{"formula": "m-Hf₀.₅Zr₀.₅O₂ (010) slab in vacuum (P21/c, 6 cation layers)", "case": "Hf and Zr in alternate planes, with 2 HCl taken up on each face per 27 Å² cell", "xc": "HSE06 on r²SCAN+rVV10 geometries", "remark": "this method missed its lab check; sensitive to the arrangement of H; the k-mesh can miss a band edge", "IP (bulk VBM, average of both sides) [eV]": 9.22}
{"formula": "a free-standing (010) film of 6 cation layers cut from polar orthorhombic (Pca21) HfO2", "case": "polar axis c, with 2 × (O replaced by NH) on each face per 26 Å² cell", "xc": "r²SCAN+rVV10", "remark": "the same calculation in HSE06 missed its lab check; sensitive to the arrangement of H; the k-mesh can miss a band edge", "IP (bulk VBM, average of both sides) [eV]": 5.97}
{"formula": "a free-standing (010) film of 6 cation layers cut from antipolar orthorhombic (Pbca) ZrO2", "case": "indexed on a 10.1 × 5.3 × 5.1 Å cell, with 2 × (O replaced by 2 F) on each face per 51 Å² cell", "xc": "r²SCAN+rVV10", "remark": "not checked against measurements; the k-mesh can miss a band edge", "ionisation potential averaged over the two faces [eV]": 8.23, "mean electron affinity of the two faces [eV]": 3.94, "calculated electronic band gap (counting any surface states) [eV]": 4.3}